First-principles data

| Compound | Symmetry | Method | Remark | Formation energy [eV/atom] | experiment |
|---|---|---|---|---|---|
| GeOS | Cm | MACE-MPA-0 (machine-learned potential) | doubtful: it includes the strain energy of another functional's geometry | -0.85 | - |
| In2Al3N4Sb | Cm | MACE-MPA-0 (machine-learned potential) | doubtful: it relaxed to a cell whose proportions differ from the given one's by over 8% | -0.53 | - |
| CaLaIrIn | Amm2 | HSE06 hybrid DFT | - | -0.55 | - |
| InZnRhO4 | Imma | MACE-MPA-0 (machine-learned potential) | - | -1.34 | - |
| AlCaIr2Zr | I-4m2 | HSE06 hybrid DFT | - | -0.81 | - |
| AuBaZn3 | I4mm | r2SCAN meta-GGA | - | -0.37 | - |
| NaPt2Te3 | R-3m | HSE06 hybrid DFT | - | -0.67 | - |
| Br2I4MgTh | C2/m | r2SCAN+D3(BJ) | - | -1.72 | - |
| AlIrO4 | Cmmm | SevenNet-l3i5 (machine-learned potential) | - | -1.62 | - |
| AsBe2Na2P | P-6m2 | DFT (PBEsol) | - | -0.40 | - |
| AlGaLaY | F-43m | r2SCAN meta-GGA | - | -0.52 | - |
| Rh3Si | I4/mcm | HSE06 hybrid DFT | doubtful: it includes the strain energy of another functional's geometry | -0.66 | - |
| scheelite-type YVO4 | I41/a | DFT-LDA | - | -3.34 | - |
| Ge2MoTi2Zr | P4mm | PET-OMat-S (machine-learned potential) | - | -0.48 | - |
| AsCdInS | R3m | HSE06 hybrid DFT | - | -0.54 | - |
| CoV4Zn | P4/mmm | PET-OMat-S (machine-learned potential) | - | -0.03 | - |
| H2K2S | C2/c | HSE06 hybrid DFT | - | -0.68 | - |
| BiLaNi | P63/mmc | HSE06 hybrid DFT | - | -0.80 | - |
| AsBiPSbTi4 | P2/m | DFT (PBEsol) | - | -0.73 | - |
| HfSe2SnTe2 | C2/m | MS0 | - | -0.64 | - |
| BaP4Ru4Sr | Cmmm | r2SCAN+SOC | - | -1.05 | - |
| C3MoTa2V3 | P3m1 | optPBE-vdW | - | -0.48 | - |
| ordered MoTe0.5Se1.5 | C2/m | HSE06+D3(BJ) | - | -0.64 | - |
| Na2CdGeSe4 | I-42m | MACE-MPA-0 (machine-learned potential) | - | -0.71 | - |
| Cs3ClI2 | P-3m1 | PBEsol+D3 | - | -2.12 | - |
| BrCl5GeRb2 | I4mm | HSE06 hybrid DFT | - | -1.44 | - |
| Br4ICl3 | Imm2 | r2SCAN+D3(BJ) | - | -0.30 | - |
| AlAuCd2Se4 | I-42m | DFT (PBEsol) | - | -0.50 | - |
| H2Li2OS | Pmn21 | MACE-MPA-0 (machine-learned potential) | - | -1.20 | - |
| RhSr2 | Fm-3m | TM | - | 0.06 | - |
| Cl3GaI2Na4 | Cm | PET-MAD-S 1.6 (machine-learned potential) | - | -1.60 | - |
| AgGaSe2 | P42/m | DFT (PBEsol) | - | -0.31 | AgGaSe2 (I-42d): formation enthalpy -239.4 kJ/mol (298 K, EMF) |